Computed values

| compound | symmetry | functional | remark | result |
|---|---|---|---|---|
| NaInP2S6 | R3 | HSE06 | - | theoretical Eg^dir 3.35 eV; theoretical SOC-corrected band gap 2.97 eV |
| TmLuCl6 | R-3 | r2SCAN | 4f moments left out | net spin moment 0.0 μB/atom |